Relaxed structures from a DFT study of SiH2I adsorbed on Ni/Si-terminated NiSi(111) precovered with 6.9 Cl per nm²

They can include metastable forms and reference structures, such as a clean host or a free molecule. Learned potentials proposed many of the starting structures, and made any amorphous part.

A slab (Cl8H2INi42Si49), relaxed in rev-vdW-DF2 with the first 51 atoms held:
102
Lattice="12.2077 0 0 -3.6401 9.4845 0 0 0 25" pbc="T T F"
Si 10.925 0.632 6
Si 5.643 3.794 6
Si 0.36 6.955 6
Ni 10.224 2.833 6.214
Ni 4.942 5.995 6.214
Ni -0.341 9.156 6.214
Si 5.426 0.475 6.349
Si 0.144 3.637 6.349
Si 7.069 6.798 6.349
Si 1.746 1.488 6.425
Si 8.671 4.65 6.425
Si 3.389 7.811 6.425
Ni 3.874 2.291 6.56
Ni -1.409 5.453 6.56
Ni 5.516 8.614 6.56
Si 8.455 1.331 6.774
Si 3.172 4.492 6.774
Si -2.11 7.654 6.774
Ni 6.365 2.25 7.511
Ni 1.083 5.412 7.511
Ni 8.008 8.573 7.511
Ni -0.119 1.743 7.78
Ni 6.806 4.905 7.78
Ni 1.523 8.066 7.78
Si 9.998 2.662 8.517
Si 4.716 5.824 8.517
Si -0.567 8.985 8.517
Ni 2.372 1.702 8.731
Ni 9.297 4.863 8.731
Ni 4.015 8.025 8.731
Si 6.102 0.357 8.942
Si 4.499 2.505 8.866
Si 0.82 3.518 8.942
Si -0.783 5.667 8.866
Si 7.745 6.68 8.942
Si 6.142 8.828 8.866
Ni 8.229 1.16 9.077
Ni 2.947 4.321 9.077
Ni -2.336 7.483 9.077
Si 0.603 0.2 9.291
Si 7.528 3.361 9.291
Si 2.246 6.522 9.291
Ni 10.721 1.119 10.028
Ni 5.438 4.28 10.028
Ni 0.156 7.441 10.028
Ni 4.236 0.612 10.296
Ni -1.046 3.773 10.296
Ni 5.879 6.934 10.296
Si 2.147 1.531 11.033
Si 9.072 4.692 11.033
Si 3.789 7.854 11.033
Ni 6.731 0.614 11.217
Ni 8.361 6.916 11.182
Ni 1.419 3.742 11.256
Si 8.864 1.384 11.402
Si 5.135 2.4 11.417
Si 3.558 4.542 11.418
Si -0.134 5.563 11.383
Si -1.733 7.703 11.391
Si 6.844 8.722 11.517
Ni 7.3 3.204 11.572
Ni 2.028 6.361 11.58
Ni 0.423 0.054 11.679
Si 1.394 8.566 11.733
Si -0.383 2.234 11.792
Si 6.598 5.408 11.765
Ni -0.735 9.388 12.623
Ni 9.653 3.129 12.768
Ni -2.009 5.785 12.811
Ni 4.403 6.262 12.769
Ni 3.243 2.549 12.938
Ni 4.955 8.935 12.862
Si 8.163 6.616 13.489
Si 6.61 0.335 13.553
Ni 5.718 2.495 13.584
Si 1.247 3.545 13.58
Ni 0.443 5.655 13.567
Si 1.421 1.026 13.781
Ni 7.431 8.871 13.79
Ni 6.384 5.056 13.912
Ni 1.198 8.176 13.894
Ni -0.644 2.014 14
Si 7.77 3.225 13.993
Si 2.527 6.274 14.02
Si -0.984 7.444 13.983
Si 9.405 1.141 14.159
Si 4.233 4.255 14.195
Si 4.292 0.906 14.301
Si -1.188 4.237 14.319
Si 5.809 7.31 14.294
H 7.814 8.747 15.405
Si 0.184 0.528 15.634
H 11.473 1.882 15.601
Cl 7.52 4.296 15.9
Cl 2.197 7.347 15.921
Cl -1.664 7.661 15.973
Cl 8.9 1.162 16.226
Cl 3.78 4.26 16.26
Cl 3.985 0.938 16.352
Cl -1.352 4.406 16.386
Cl 5.585 7.293 16.362
I 0.371 0.736 18.07

A slab (Cl8H2INi42Si49), relaxed in rev-vdW-DF2 with the first 51 atoms held:
102
Lattice="12.2077 0 0 -3.6401 9.4845 0 0 0 25" pbc="T T F"
Si 10.925 0.632 6
Si 5.643 3.794 6
Si 0.36 6.955 6
Ni 10.224 2.833 6.214
Ni 4.942 5.995 6.214
Ni -0.341 9.156 6.214
Si 5.426 0.475 6.349
Si 0.144 3.637 6.349
Si 7.069 6.798 6.349
Si 1.746 1.488 6.425
Si 8.671 4.65 6.425
Si 3.389 7.811 6.425
Ni 3.874 2.291 6.56
Ni -1.409 5.453 6.56
Ni 5.516 8.614 6.56
Si 8.455 1.331 6.774
Si 3.172 4.492 6.774
Si -2.11 7.654 6.774
Ni 6.365 2.25 7.511
Ni 1.083 5.412 7.511
Ni 8.008 8.573 7.511
Ni -0.119 1.743 7.78
Ni 6.806 4.905 7.78
Ni 1.523 8.066 7.78
Si 9.998 2.662 8.517
Si 4.716 5.824 8.517
Si -0.567 8.985 8.517
Ni 2.372 1.702 8.731
Ni 9.297 4.863 8.731
Ni 4.015 8.025 8.731
Si 6.102 0.357 8.942
Si 4.499 2.505 8.866
Si 0.82 3.518 8.942
Si -0.783 5.667 8.866
Si 7.745 6.68 8.942
Si 6.142 8.828 8.866
Ni 8.229 1.16 9.077
Ni 2.947 4.321 9.077
Ni -2.336 7.483 9.077
Si 0.603 0.2 9.291
Si 7.528 3.361 9.291
Si 2.246 6.522 9.291
Ni 10.721 1.119 10.028
Ni 5.438 4.28 10.028
Ni 0.156 7.441 10.028
Ni 4.236 0.612 10.296
Ni -1.046 3.773 10.296
Ni 5.879 6.934 10.296
Si 2.147 1.531 11.033
Si 9.072 4.692 11.033
Si 3.789 7.854 11.033
Ni 6.733 0.609 11.205
Ni 8.363 6.918 11.2
Ni 1.417 3.744 11.275
Si 8.862 1.403 11.411
Si 5.151 2.404 11.403
Si 3.561 4.552 11.414
Si -0.134 5.561 11.399
Si -1.712 7.7 11.401
Si 6.803 8.722 11.421
Ni 0.395 0.029 11.56
Ni 7.311 3.213 11.566
Ni 2.03 6.375 11.585
Si 1.351 8.574 11.748
Si -0.358 2.228 11.837
Si 6.612 5.415 11.77
Ni -0.833 9.423 12.714
Ni 9.675 3.128 12.781
Ni -2.008 5.808 12.83
Ni 4.412 6.276 12.765
Ni 4.941 8.953 12.827
Ni 3.286 2.625 12.856
Si 6.591 0.356 13.541
Si 8.212 6.718 13.547
Ni 5.741 2.524 13.566
Si 1.26 3.456 13.63
Ni 0.458 5.632 13.565
Ni 7.41 8.899 13.601
Si 0.947 0.23 13.91
Ni 6.414 5.087 13.916
Ni 1.192 8.188 13.89
Si 7.791 3.238 13.995
Si 2.524 6.272 14.014
Ni -0.589 1.97 14.066
Si -0.982 7.429 14.09
Si 4.231 0.96 14.235
Si 9.452 1.114 14.154
Si 4.246 4.273 14.164
Si -1.162 4.229 14.319
Si 5.853 7.341 14.267
H 11.376 1.97 15.666
Cl 7.496 4.305 15.895
Cl 2.286 7.384 15.89
Si 0.243 0.839 16.054
Cl -1.466 7.608 16.14
Cl 8.809 1.157 16.183
Cl 3.881 4.309 16.237
Cl 4.134 0.959 16.3
Cl 5.69 7.364 16.338
Cl -1.436 4.405 16.37
H 7.954 9.251 16.622
I 1.203 2.049 17.964

A slab (Cl8H2INi42Si49), relaxed in rev-vdW-DF2 with the first 51 atoms held:
102
Lattice="12.2077 0 0 -3.6401 9.4845 0 0 0 25" pbc="T T F"
Si 10.925 0.632 6
Si 5.643 3.794 6
Si 0.36 6.955 6
Ni 10.224 2.833 6.214
Ni 4.942 5.995 6.214
Ni -0.341 9.156 6.214
Si 5.426 0.475 6.349
Si 0.144 3.637 6.349
Si 7.069 6.798 6.349
Si 1.746 1.488 6.425
Si 8.671 4.65 6.425
Si 3.389 7.811 6.425
Ni 3.874 2.291 6.56
Ni -1.409 5.453 6.56
Ni 5.516 8.614 6.56
Si 8.455 1.331 6.774
Si 3.172 4.492 6.774
Si -2.11 7.654 6.774
Ni 6.365 2.25 7.511
Ni 1.083 5.412 7.511
Ni 8.008 8.573 7.511
Ni -0.119 1.743 7.78
Ni 6.806 4.905 7.78
Ni 1.523 8.066 7.78
Si 9.998 2.662 8.517
Si 4.716 5.824 8.517
Si -0.567 8.985 8.517
Ni 2.372 1.702 8.731
Ni 9.297 4.863 8.731
Ni 4.015 8.025 8.731
Si 6.102 0.357 8.942
Si 4.499 2.505 8.866
Si 0.82 3.518 8.942
Si -0.783 5.667 8.866
Si 7.745 6.68 8.942
Si 6.142 8.828 8.866
Ni 8.229 1.16 9.077
Ni 2.947 4.321 9.077
Ni -2.336 7.483 9.077
Si 0.603 0.2 9.291
Si 7.528 3.361 9.291
Si 2.246 6.522 9.291
Ni 10.721 1.119 10.028
Ni 5.438 4.28 10.028
Ni 0.156 7.441 10.028
Ni 4.236 0.612 10.296
Ni -1.046 3.773 10.296
Ni 5.879 6.934 10.296
Si 2.147 1.531 11.033
Si 9.072 4.692 11.033
Si 3.789 7.854 11.033
Ni 6.741 0.603 11.206
Ni 8.365 6.912 11.19
Ni 1.395 3.738 11.286
Si 8.87 1.38 11.399
Si 5.144 2.389 11.425
Si 3.543 4.516 11.417
Si -0.118 5.555 11.362
Si -1.73 7.685 11.399
Si 6.846 8.719 11.506
Ni 7.299 3.198 11.578
Ni 2.036 6.367 11.611
Ni 0.425 0.036 11.677
Si 1.401 8.567 11.721
Si -0.386 2.222 11.812
Si 6.605 5.402 11.754
Ni 4.46 6.302 12.638
Ni -0.718 9.359 12.616
Ni 9.652 3.117 12.763
Ni -1.991 5.756 12.796
Ni 3.192 2.51 12.913
Ni 4.961 8.928 12.855
Ni 0.478 5.545 13.52
Si 8.177 6.569 13.494
Si 6.636 0.368 13.554
Ni 5.675 2.499 13.611
Si 1.39 1.016 13.727
Ni 7.429 8.831 13.775
Si 4.204 4.319 13.947
Ni 6.375 5.034 13.91
Si -0.894 7.384 13.946
Ni 1.287 8.114 13.872
Ni -0.676 1.97 14.021
Si 7.757 3.168 13.99
Si 2.576 6.104 14.041
Si 1.404 3.539 14.137
Si 9.379 1.118 14.179
Si 4.3 0.846 14.279
Si -1.18 4.201 14.313
Si 5.808 7.285 14.267
H 7.829 8.674 15.353
Si 0.194 0.469 15.614
H 11.461 1.81 15.625
Cl 7.448 4.21 15.907
Cl 2.241 7.233 15.897
Cl -1.566 7.632 15.929
Cl 8.881 1.083 16.245
Cl 1.806 3.462 16.242
Cl 4.082 0.938 16.339
Cl 5.551 7.186 16.335
Cl -1.519 4.383 16.353
I 0.258 0.437 18.067

A slab (Cl8H2INi42Si49), relaxed in rev-vdW-DF2 with the first 51 atoms held:
102
Lattice="12.2077 0 0 -3.6401 9.4845 0 0 0 25" pbc="T T F"
Si 10.925 0.632 6
Si 5.643 3.794 6
Si 0.36 6.955 6
Ni 10.224 2.833 6.214
Ni 4.942 5.995 6.214
Ni -0.341 9.156 6.214
Si 5.426 0.475 6.349
Si 0.144 3.637 6.349
Si 7.069 6.798 6.349
Si 1.746 1.488 6.425
Si 8.671 4.65 6.425
Si 3.389 7.811 6.425
Ni 3.874 2.291 6.56
Ni -1.409 5.453 6.56
Ni 5.516 8.614 6.56
Si 8.455 1.331 6.774
Si 3.172 4.492 6.774
Si -2.11 7.654 6.774
Ni 6.365 2.25 7.511
Ni 1.083 5.412 7.511
Ni 8.008 8.573 7.511
Ni -0.119 1.743 7.78
Ni 6.806 4.905 7.78
Ni 1.523 8.066 7.78
Si 9.998 2.662 8.517
Si 4.716 5.824 8.517
Si -0.567 8.985 8.517
Ni 2.372 1.702 8.731
Ni 9.297 4.863 8.731
Ni 4.015 8.025 8.731
Si 6.102 0.357 8.942
Si 4.499 2.505 8.866
Si 0.82 3.518 8.942
Si -0.783 5.667 8.866
Si 7.745 6.68 8.942
Si 6.142 8.828 8.866
Ni 8.229 1.16 9.077
Ni 2.947 4.321 9.077
Ni -2.336 7.483 9.077
Si 0.603 0.2 9.291
Si 7.528 3.361 9.291
Si 2.246 6.522 9.291
Ni 10.721 1.119 10.028
Ni 5.438 4.28 10.028
Ni 0.156 7.441 10.028
Ni 4.236 0.612 10.296
Ni -1.046 3.773 10.296
Ni 5.879 6.934 10.296
Si 2.147 1.531 11.033
Si 9.072 4.692 11.033
Si 3.789 7.854 11.033
Ni 1.442 3.76 11.217
Ni 8.359 6.926 11.213
Ni 6.716 0.599 11.262
Si 8.856 1.385 11.43
Si 5.155 2.405 11.4
Si 3.569 4.545 11.399
Si -0.135 5.566 11.385
Si -1.721 7.717 11.404
Si 6.79 8.725 11.414
Ni 0.377 0.051 11.567
Ni 7.313 3.222 11.608
Ni 2.029 6.38 11.581
Si -0.323 2.243 11.769
Si 6.607 5.41 11.761
Si 1.315 8.566 11.778
Ni 9.717 3.124 12.709
Ni 4.434 6.259 12.727
Ni 3.294 2.617 12.829
Ni -1.997 5.797 12.83
Ni -0.87 9.424 12.756
Ni 4.929 8.947 12.856
Ni 0.441 5.676 13.537
Si 6.588 0.325 13.649
Ni 5.723 2.477 13.574
Si 1.308 3.516 13.556
Si 8.235 6.695 13.559
Ni 7.377 8.841 13.59
Ni -0.5 1.903 13.922
Ni 6.493 4.989 13.898
Ni 1.188 8.161 13.928
Si 0.883 0.035 13.984
Si 7.83 2.973 14.027
Si 2.54 6.171 13.977
Si -1.042 7.442 14.125
Si 9.498 1.131 14.217
Si -1.074 4.144 14.242
Si 4.263 4.246 14.171
Si 5.857 7.259 14.231
Si 4.185 0.945 14.261
Cl 7.678 4.245 15.832
Cl 0.633 1.123 15.898
Cl 2.19 7.198 15.876
Cl -1.522 7.524 16.178
Cl 3.857 0.954 16.304
Cl 3.939 4.242 16.253
Cl -1.011 4.355 16.313
Cl 5.631 7.217 16.296
Si 9.438 1.113 16.618
H 10.346 0.093 17.199
H 9.77 2.453 17.151
I 7.142 0.698 17.394

A slab (Cl8H2INi42Si49), relaxed in rev-vdW-DF2 with the first 51 atoms held:
102
Lattice="12.2077 0 0 -3.6401 9.4845 0 0 0 25" pbc="T T F"
Si 10.925 0.632 6
Si 5.643 3.794 6
Si 0.36 6.955 6
Ni 10.224 2.833 6.214
Ni 4.942 5.995 6.214
Ni -0.341 9.156 6.214
Si 5.426 0.475 6.349
Si 0.144 3.637 6.349
Si 7.069 6.798 6.349
Si 1.746 1.488 6.425
Si 8.671 4.65 6.425
Si 3.389 7.811 6.425
Ni 3.874 2.291 6.56
Ni -1.409 5.453 6.56
Ni 5.516 8.614 6.56
Si 8.455 1.331 6.774
Si 3.172 4.492 6.774
Si -2.11 7.654 6.774
Ni 6.365 2.25 7.511
Ni 1.083 5.412 7.511
Ni 8.008 8.573 7.511
Ni -0.119 1.743 7.78
Ni 6.806 4.905 7.78
Ni 1.523 8.066 7.78
Si 9.998 2.662 8.517
Si 4.716 5.824 8.517
Si -0.567 8.985 8.517
Ni 2.372 1.702 8.731
Ni 9.297 4.863 8.731
Ni 4.015 8.025 8.731
Si 6.102 0.357 8.942
Si 4.499 2.505 8.866
Si 0.82 3.518 8.942
Si -0.783 5.667 8.866
Si 7.745 6.68 8.942
Si 6.142 8.828 8.866
Ni 8.229 1.16 9.077
Ni 2.947 4.321 9.077
Ni -2.336 7.483 9.077
Si 0.603 0.2 9.291
Si 7.528 3.361 9.291
Si 2.246 6.522 9.291
Ni 10.721 1.119 10.028
Ni 5.438 4.28 10.028
Ni 0.156 7.441 10.028
Ni 4.236 0.612 10.296
Ni -1.046 3.773 10.296
Ni 5.879 6.934 10.296
Si 2.147 1.531 11.033
Si 9.072 4.692 11.033
Si 3.789 7.854 11.033
Ni 6.734 0.606 11.213
Ni 8.36 6.919 11.208
Ni 1.423 3.747 11.278
Si 8.867 1.393 11.417
Si 5.151 2.403 11.402
Si 3.565 4.552 11.416
Si -0.131 5.559 11.4
Si -1.714 7.688 11.413
Si 6.8 8.716 11.44
Ni 0.391 0.011 11.54
Ni 7.312 3.209 11.571
Ni 2.031 6.374 11.591
Si 1.351 8.574 11.749
Si -0.354 2.226 11.796
Si 6.612 5.414 11.769
Ni -0.837 9.414 12.727
Ni 9.688 3.111 12.78
Ni -2.002 5.777 12.833
Ni 4.414 6.276 12.765
Ni 3.285 2.62 12.859
Ni 4.958 8.966 12.862
Si 6.595 0.352 13.552
Ni 5.733 2.511 13.568
Si 1.243 3.401 13.633
Ni 0.462 5.587 13.569
Si 8.221 6.7 13.558
Ni 7.436 8.887 13.63
Si 0.947 0.284 13.889
Ni 6.414 5.073 13.912
Ni 1.196 8.179 13.892
Ni -0.579 1.938 14.026
Si 7.789 3.213 13.991
Si 2.521 6.252 14.017
Si -0.97 7.39 14.083
Si 4.225 0.952 14.246
Si 9.489 1.135 14.205
Si 4.242 4.268 14.17
Si -1.158 4.173 14.343
Si 5.862 7.33 14.274
H 1.34 0.36 15.547
Cl 7.45 4.287 15.889
Cl 2.278 7.387 15.886
Si -0.032 1.144 16.061
Cl -1.444 7.54 16.125
Cl 8.849 1.183 16.236
Cl 3.88 4.313 16.244
Cl 4.029 0.968 16.307
Cl 5.691 7.364 16.344
Cl -1.544 4.369 16.365
H 7.931 9.404 16.66
I 0.973 2.346 17.963

A slab (Cl8Ni42Si48), relaxed in rev-vdW-DF2 with the first 51 atoms held:
98
Lattice="12.2077 0 0 -3.6401 9.4845 0 0 0 25" pbc="T T F"
Si 10.925 0.632 6
Si 5.643 3.794 6
Si 0.36 6.955 6
Ni 10.224 2.833 6.214
Ni 4.942 5.995 6.214
Ni -0.341 9.156 6.214
Si 5.426 0.475 6.349
Si 0.144 3.637 6.349
Si 7.069 6.798 6.349
Si 1.746 1.488 6.425
Si 8.671 4.65 6.425
Si 3.389 7.811 6.425
Ni 3.874 2.291 6.56
Ni -1.409 5.453 6.56
Ni 5.516 8.614 6.56
Si 8.455 1.331 6.774
Si 3.172 4.492 6.774
Si -2.11 7.654 6.774
Ni 6.365 2.25 7.511
Ni 1.083 5.412 7.511
Ni 8.008 8.573 7.511
Ni -0.119 1.743 7.78
Ni 6.806 4.905 7.78
Ni 1.523 8.066 7.78
Si 9.998 2.662 8.517
Si 4.716 5.824 8.517
Si -0.567 8.985 8.517
Ni 2.372 1.702 8.731
Ni 9.297 4.863 8.731
Ni 4.015 8.025 8.731
Si 6.102 0.357 8.942
Si 4.499 2.505 8.866
Si 0.82 3.518 8.942
Si -0.783 5.667 8.866
Si 7.745 6.68 8.942
Si 6.142 8.828 8.866
Ni 8.229 1.16 9.077
Ni 2.947 4.321 9.077
Ni -2.336 7.483 9.077
Si 0.603 0.2 9.291
Si 7.528 3.361 9.291
Si 2.246 6.522 9.291
Ni 10.721 1.119 10.028
Ni 5.438 4.28 10.028
Ni 0.156 7.441 10.028
Ni 4.236 0.612 10.296
Ni -1.046 3.773 10.296
Ni 5.879 6.934 10.296
Si 2.147 1.531 11.033
Si 9.072 4.692 11.033
Si 3.789 7.854 11.033
Ni 6.724 0.607 11.226
Ni 8.367 6.907 11.188
Ni 1.421 3.75 11.271
Si 8.86 1.379 11.419
Si 5.153 2.406 11.401
Si 3.566 4.552 11.416
Si -0.125 5.56 11.397
Si -1.708 7.69 11.419
Ni 0.395 0.001 11.537
Si 6.804 8.717 11.456
Ni 7.314 3.211 11.582
Ni 2.036 6.372 11.574
Si -0.33 2.212 11.777
Si 6.61 5.41 11.765
Si 1.342 8.57 11.763
Ni -0.841 9.415 12.726
Ni 3.299 2.628 12.832
Ni 9.692 3.11 12.754
Ni -1.996 5.787 12.833
Ni 4.416 6.27 12.779
Ni 4.936 8.949 12.862
Si 8.212 6.69 13.534
Si 6.574 0.341 13.569
Ni 5.731 2.494 13.581
Si 1.272 3.406 13.636
Ni 0.486 5.625 13.559
Ni 7.425 8.881 13.639
Si 0.907 0.288 13.872
Ni -0.56 1.935 13.949
Ni 6.44 5.05 13.907
Ni 1.163 8.212 13.918
Si 7.8 3.145 13.997
Si 2.532 6.334 14.012
Si -0.993 7.412 14.096
Si 9.508 1.095 14.197
Si 4.264 4.26 14.155
Si 4.167 0.981 14.272
Si -1.098 4.175 14.268
Si 5.862 7.319 14.281
Cl 7.589 4.293 15.859
Cl 2.262 7.433 15.908
Cl -1.605 7.541 16.105
Cl 3.822 4.327 16.215
Cl 3.823 1.004 16.314
Cl 9.039 1.174 16.254
Cl -1.224 4.129 16.339
Cl 5.7 7.323 16.347
